First-principles data

Compound  Space group  Functional  Remark  E_f [eV/atom]
Pd2Sc3Zr  P4/mmm  GGA-PBEsol  -  -0.59
Pb3Se5Sn2  Immm  GGA-PBEsol  -  -0.50
BiIn2Sb  I-42d  HSE  doubtful: it includes the strain energy of another functional's geometry  -0.15
VSn3SSe7  Pm  r2SCAN+D3(BJ)  -  -0.52
Ni2SbSn  P-6m2  DFT-LDA  doubtful: it includes the strain energy of another functional's geometry  -0.34
Hf2VS3Se3  Cm  HSE06+D3(BJ)  doubtful: it includes the strain energy of another functional's geometry  -1.41
HfO10Se2TiZr2  Cm  rSCAN  doubtful: it includes the strain energy of another functional's geometry  -2.46
Nb4Ta5  Fmmm  r2SCAN+D3(BJ)  -  0.00
GeO16Si3Sr8  P1  r²SCAN  -  -3.19
AuBa2La  P4mm  HSE  doubtful: it includes the strain energy of another functional's geometry  -0.32
Mo4N3  Imm2  PET-MAD-S 1.6 (machine-learned potential)  -  -0.47
Cd3Mg2ZnSe5Te  Cm  GGA-PBEsol  -  -0.72
Ba4LaMg5  P4/mmm  GGA-PBEsol  -  -0.06
As8Sc5Ti3  Cm  GGA-PBEsol  -  -1.20
BaZnInGa2  Imm2  GGA-PBEsol  -  -0.41
AlBa2Ga12In3Sr2  I4mm  r²SCAN  -  -0.44